According to r²SCAN, orthorhombic SrSnO3 (Pnma) (temperature: 300, carriers: electrons, doping: 19) has an AMSET peak σS² along the most favourable axis divided by σS² along the least favourable axis at equal n-type doping and 300 K of 1.1, a maximum figure of merit zT under electron doping at room temperature using an assumed lattice thermal conductivity of 0.08, a conduction-band deformation potential of 8.8 eV, an ε∞ (AMSET input) of 4.0 and an AMSET input static dielectric constant ε0 of 15.9.

According to r²SCAN, Sc2PbTe4 (C2/m) (temperature: 300, carriers: electrons, doping: 19) has an AMSET peak σS² along the most favourable axis divided by σS² along the least favourable axis at equal n-type doping and 300 K of 1.8, a maximum figure of merit zT under electron doping at room temperature using an assumed lattice thermal conductivity of 0.24, a conduction-band deformation potential of 2.0 eV and an ε∞ (AMSET input) of 11.7.

According to r²SCAN, NdLiO2 (P21/c) (temperature: 300, carriers: electrons, doping: 19) has an AMSET peak σS² along the most favourable axis divided by σS² along the least favourable axis at equal n-type doping and 300 K of 3.4, a maximum figure of merit zT under electron doping at room temperature using an assumed lattice thermal conductivity of 0.23, a conduction-band deformation potential of 1.1 eV, an ε∞ (AMSET input) of 4.1, an AMSET input static dielectric constant ε0 of 16.9 and an effective polar optical phonon energy of 67 meV.